Simulation summary

Q: What does DFT-PBE give for a neutral O vacancy (next to 1 Ir and 1 Mo) in IrMoO5 (Amm2) (under +1.2% of biaxial strain in the (001) plane (on the ordered crystal's own axes), 28-atom cell)?
A: The density of states within about 0.4 eV of the Fermi level is 0.370 states/eV per atom.

Task: estimate the DFT-PBEsol result for Co replacing Cu in pyrite-type copper ditelluride (1 in 8).
Answer: density of states within about 0.4 eV of the Fermi level 0.579 states/eV per atom

Q: What does WC give for Mn substituting for Fe (site 1 of 2) in C14 ScFe2 (P63/mmc) (12.5% Mn)?
A: The density of states within about 0.4 eV of the Fermi level is 0.912 states/eV per atom, the spin polarisation near the Fermi level is 5.74 %, the net spin moment of the cell is 9.052 μB and the largest spin moment on one atom is 1.411 μB.

Q: What does DFT-PBE give for a neutral Cs vacancy defect in CsOs₂O₆ (I4₁/amd, tetragonal) (36-atom cell) (remark: doubtful: the average over energy may be far from the value at the Fermi level itself, and can even change the other way)?
A: The density of states within about 0.4 eV of the Fermi level is 0.607 states/eV per atom.

Q: What does DFT-r2SCAN give for Li₂PdPt₂SN₈ (C2/m, monoclinic)?
A: The density of states within about 0.4 eV of the Fermi level is 0.534 states/eV per atom and the energy of mixing from Li2Pd3SN8 and Li2Pt3SN8 in the R-3m structure is -7.868 meV/atom.

Task: estimate the DFT-PBE result for NbTi₃O₈ (C2/m, monoclinic) (remark: doubtful).
Answer: density of states within about 0.4 eV of the Fermi level 0.355 states/eV per atom

Q: What does SCAN give for PbGe (F-43m, cubic)?
A: The density of states within about 0.4 eV of the Fermi level is 0.169 states/eV per atom.

Task: estimate the DFT-r2SCAN result for N substituting for O in rutile WO2 (P42/mnm) (25% N).
Answer: density of states within about 0.4 eV of the Fermi level 0.427 states/eV per atom

Q: What does DFT-PBE give for a neutral Hf-on-Bi antisite in HfPtBi (I4mm, tetragonal) (27-atom cell)?
A: The density of states within about 0.4 eV of the Fermi level is 0.554 states/eV per atom.

Task: estimate the DFT-PBEsol result for IrO2 (P42/mnm).
Answer: density of states within about 0.4 eV of the Fermi level 0.460 states/eV per atom

Task: estimate the r²SCAN+SOC result for Zn substituting for Li in LiAg3 (P63/mmc) (under +3% of biaxial strain in the (0001) plane, 16.7% Zn) (remark: doubtful).
Answer: density of states within about 0.4 eV of the Fermi level 0.239 states/eV per atom

Q: What does DFT-r2SCAN give for a neutral Si vacancy defect (site 4 of 5) in CSi₅ (P-6m2, hexagonal) (36-atom cell)?
A: The density of states within about 0.4 eV of the Fermi level is 0.174 states/eV per atom.

Q: What does DFT-PBEsol give for a neutral W vacancy in ZrWN2 (P-6m2) (32-atom cell)?
A: The density of states within about 0.4 eV of the Fermi level is 0.388 states/eV per atom.

Task: estimate the vdW-DF result for PtMo₃Te₄Se₄ (Pm, monoclinic).
Answer: density of states within about 0.4 eV of the Fermi level 0.361 states/eV per atom

Q: What does DFT (LDA) give for TaMoSe₃Te (P3m1, trigonal) (remark: doubtful)?
A: The density of states within about 0.4 eV of the Fermi level is 0.465 states/eV per atom.

Q: What does DFT-r2SCAN give for Ru₂AlGe (P4/mmm, tetragonal) (remark: doubtful)?
A: The density of states within about 0.4 eV of the Fermi level is 0.390 states/eV per atom.

Task: estimate the DFT-r2SCAN result for Mn substituting for Ni (site 3 of 4) in Ni4GeSi3 (Pm) (1 in 16).
Answer: density of states within about 0.4 eV of the Fermi level 0.285 states/eV per atom, spin polarisation near the Fermi level -5.33 %, net spin moment of the cell 1.269 μB and largest spin moment on one atom 1.411 μB

Q: What does DFT-PBEsol give for Co₃NiSi₈ (Pm-3m, cubic)?
A: The density of states within about 0.4 eV of the Fermi level is 0.266 states/eV per atom.

Q: What does DFT-PBE give for Na₂Ti₂Sb₂O (I4/mmm, tetragonal) (remark: doubtful: the average over energy may be far from the value at the Fermi level itself, and can even change the other way)?
A: The density of states within about 0.4 eV of the Fermi level is 0.474 states/eV per atom.

Q: What does rVV10 give for NbWSe₃Te (P3m1, trigonal) (remark: doubtful)?
A: The density of states within about 0.4 eV of the Fermi level is 0.472 states/eV per atom.

Task: estimate the DFT-r2SCAN result for a neutral Y vacancy defect in YIn₃N₄ (Pm-3m, cubic) (32-atom cell).
Answer: density of states within about 0.4 eV of the Fermi level 0.561 states/eV per atom

Task: estimate the PBE+D3 result for a 2D sheet of CuSnO₂.
Answer: density of states within about 0.4 eV of the Fermi level 0.330 states/eV per atom, spin polarisation near the Fermi level -2.77 % and largest spin moment on one atom 0.442 μB

Q: What does DFT-PBEsol give for Zr replacing Hf in C11b Hf₂Cu (under -0.8% of biaxial strain in the (001) plane, 5.56% Zr)?
A: The density of states within about 0.4 eV of the Fermi level is 0.590 states/eV per atom.

Q: What does DFT (LDA) give for Co₁₀AgPd₃ (Pm, monoclinic)?
A: The density of states within about 0.4 eV of the Fermi level is 1.112 states/eV per atom, the spin polarisation near the Fermi level is -63.92 % and the largest spin moment on one atom is 1.738 μB.

Task: estimate the r²SCAN+D3(BJ)-ATM result for Ta replacing Nb in LuNbSe₄ (P-6m2, hexagonal) (under -1% of biaxial strain in the (0001) plane, 1 in 4) (remark: doubtful).
Answer: density of states within about 0.4 eV of the Fermi level 0.703 states/eV per atom

Q: What does revPBE give for WRuP2 (Pmn21)?
A: The density of states within about 0.4 eV of the Fermi level is 0.615 states/eV per atom.

Task: estimate the DFT-PBEsol result for a neutral In vacancy defect (site 1 of 2) in super-Cmcm indium(III) antimonide (24-atom cell).
Answer: density of states within about 0.4 eV of the Fermi level 0.408 states/eV per atom

Task: estimate the PW91 result for hexagonal dinickel phosphide.
Answer: density of states within about 0.4 eV of the Fermi level 0.563 states/eV per atom

Q: What does DFT-PBE give for Ag substituting for Pd in PdNi3 (P4/mmm) (12.5% Ag)?
A: The density of states within about 0.4 eV of the Fermi level is 1.519 states/eV per atom, the net spin moment of the cell is 17.54 μB and the largest spin moment on one atom is 0.734 μB.

Task: estimate the DFT-r2SCAN result for Ni₂HgPb (P-6m2, hexagonal).
Answer: density of states within about 0.4 eV of the Fermi level 0.551 states/eV per atom

Q: What does DFT (LDA) give for ordered Mg₀.₅Zn₀.₅Se (P4/mmm, tetragonal) (remark: doubtful)?
A: The density of states within about 0.4 eV of the Fermi level is 0.148 states/eV per atom.

Task: estimate the WC result for Sb substituting for Ti in a sheet of TiSe2 (under +3% of biaxial strain in its plane, 25% Sb).
Answer: density of states within about 0.4 eV of the Fermi level 0.358 states/eV per atom